First-principles data

* Ru3Mn8Nb (P3m1): DFT-LDA N(E) within ~0.4 eV of E_F 1.169 states/eV per atom
* dimagnesium silicide (Pnma), substitutional germanium impurity at the silicon site (GeSi), site fraction 1/16: DFT (PBEsol) N(E) within ~0.4 eV of E_F 0.229 states/eV per atom
* AuMgF5 (P-1), neutral vacancy on the fluorine sublattice (VF) (site 1 of 3), supercell size: 28 atoms: WC (remark: doubtful: a missing or small moment may come from starting with too little spin, or none) total spin magnetic moment of the cell 0.000 μB, largest local spin magnetic moment μ_spin 0.000 μB
* HgZnSSe (P2221), In substituting for Hg, 1 in 8: r2SCAN meta-GGA cell parameter a 5.770 Å, unit-cell parameter b 5.883 Å, c 5.771 Å, average distance from the dopant site to its 4 nearest neighbors 2.568 Å, per-atom volume change ΔV/V_0 1.168 %
* rock salt stannous selenide (Fm-3m), substitutional lithium impurity at the tin site (LiSn), site fraction 1/16: TM theoretical energy gap between occupied and unoccupied states 0.000 eV
* AlTaTi2C2 (P-3m1), substitutional nitrogen impurity at the carbon site (NC) (next to 3 Ta and 3 Ti), site fraction 1/16: r2SCAN+SOC (remark: doubtful) substitution energy -1.19 eV
* Sc3Se (Cmcm), (001) surface, 4.2 Å film: DFT-LDA (remark: doubtful: it includes the strain energy of another functional's geometry) specific surface energy 1.72 J/m2
* Ni3Fe2Ca (P6/mmm), neutral calcium self-interstitial (Ca_i), 36-atom cell, chemical potentials of the pure elements: r2SCAN+rVV10 formation energy 1.14 eV